{"formula": "orthorhombic Cs6MgGe6Si2", "sg": "#61", "xc": "HSE06 hybrid DFT", "V/N [A^3/atom]": 42.9}
{"formula": "Mn3Fe", "sg": "P4/mmm", "case": "(101) surface", "xc": "r2SCAN meta-GGA", "surface energy per unit area [J m-2]": 2.09}
{"formula": "rhombohedral Ti2Al4C5", "sg": "#166", "xc": "r2SCAN meta-GGA", "bulk modulus B_0 [GPa]": 200}
{"formula": "tetragonal NaMnAs", "sg": "#129", "case": "(001) surface", "xc": "r2SCAN+rVV10", "surface energy per unit area [J m-2]": 0.38}